DFT results

Ti2Pd5Cu (I4/mmm); r2SCAN; states at the Fermi level per eV per atom of its element (Ti 3d): 1.72; states at the Fermi level per eV per atom of its element (Pd 4d): 0.16; states at the Fermi level per eV per atom of its element (Cu 3d): 0.11
ZrTi₂AuO (No. 123); r2SCAN; states at the Fermi level per eV per atom of its element (Zr 4d): 0.41; states at the Fermi level per eV per atom of its element (Ti 3d): 0.68; states at the Fermi level per eV per atom of its element (Au 5d): 0.067; states at the Fermi level per eV per atom of its element (O 2p): 0.030
SrZn₂InSn (No. 107); r2SCAN; states at the Fermi level per eV per atom of its element (Sr 4d): 0.24; states at the Fermi level per eV per atom of its element (Zn 3d): 0.007; states at the Fermi level per eV per atom of its element (In 5s): 0.026; states at the Fermi level per eV per atom of its element (In 5p): 0.35; states at the Fermi level per eV per atom of its element (Sn 5s): 0.020; states at the Fermi level per eV per atom of its element (Sn 5p): 0.24
HfZr₁₂Al₃ (No. 123); r2SCAN; states at the Fermi level per eV per atom of its element (Hf 5d): 1.03; states at the Fermi level per eV per atom of its element (Zr 4d): 0.99; states at the Fermi level per eV per atom of its element (Al 3p): 0.31
Ti₃Mn₄P₄ (No. 71); r2SCAN; states at the Fermi level per eV per atom of its element (Ti 3d): 0.87; states at the Fermi level per eV per atom of its element (Mn 3d): 0.70; states at the Fermi level per eV per atom of its element (P 3p): 0.094
Ba₄CoOs₂O₁₂ (No. 166); r2SCAN+U; states at the Fermi level per eV per atom of its element (Ba 5d): 0.061; states at the Fermi level per eV per atom of its element (Co 3d): 0.11; states at the Fermi level per eV per atom of its element (Os 5d): 1.16; states at the Fermi level per eV per atom of its element (O 2p): 0.21
Ag₂Ta₂O₇ (No. 227); r2SCAN; states at the Fermi level per eV per atom of its element (Ag 4d): 0.45; states at the Fermi level per eV per atom of its element (Ta 5d): 0.020; states at the Fermi level per eV per atom of its element (O 2p): 0.35
CaMgPd₂Ga₂ (No. 164); r2SCAN; states at the Fermi level per eV per atom of its element (Ca 3d): 0.28; states at the Fermi level per eV per atom of its element (Pd 4d): 0.19; states at the Fermi level per eV per atom of its element (Ga 4s): 0.057; states at the Fermi level per eV per atom of its element (Ga 4p): 0.59
La₁₄Co₃Au₆ (No. 156); r2SCAN; states at the Fermi level per eV per atom of its element (La 5d): 1.12; states at the Fermi level per eV per atom of its element (La 4f): 0.11; states at the Fermi level per eV per atom of its element (Co 3d): 0.50; states at the Fermi level per eV per atom of its element (Au 5d): 0.053
ScS (No. 194); r2SCAN; states at the Fermi level per eV per atom of its element (Sc 3d): 0.70; states at the Fermi level per eV per atom of its element (S 3p): 0.031
Ca₄Pd₃Si (No. 25); r2SCAN; states at the Fermi level per eV per atom of its element (Ca 3d): 0.31; states at the Fermi level per eV per atom of its element (Pd 4d): 0.13; states at the Fermi level per eV per atom of its element (Si 3p): 0.99
Sr₂MgAu₇ (No. 115); r2SCAN; states at the Fermi level per eV per atom of its element (Sr 4d): 0.53; states at the Fermi level per eV per atom of its element (Au 5d): 0.10